First-principles data

1. rhombohedral perovskite LaAlO3, Na_i diffusion, path: the lowest for long-range travel, charge +1: r²SCAN (remark: rough, as the host's stress is far from linear; it may have changed its form; not checked against measurements) diffusion barrier for the most favourable orientation under uniaxial [100] loading, strain +1% 1.012 eV